Simulation summary

[r²SCAN] tetragonal Ca3GeO5 (#129): crystallographic density Dx = 3.49 g/cm3, E_hull (compound itself excluded from the hull) = 37 meV per atom, atomization energy per atom = 5.56 eV/atom; vs measured: Ca3GeO5 (triclinic, P-1): density = 3.55 g/cm³
[GGA-PBEsol] triclinic Ga2SiO5 (#2): crystallographic density Dx = 5.09 g/cm3
[r2SCAN+rVV10] Th2TlC2Te2 (P21/c): crystallographic density Dx = 8.56 g/cm3, E_hull (compound itself excluded from the hull) = 31 meV per atom, atomization energy per atom = 5.90 eV/atom, density of states at the Fermi energy = 0.15 per eV per atom
[r²SCAN] tetragonal neodymium rhodium germanide NdRh2Ge2 (#139): crystallographic density Dx = 9.10 g/cm3, E_hull (compound itself excluded from the hull) = -65 meV per atom, density of states at the Fermi energy = 0.54 per eV per atom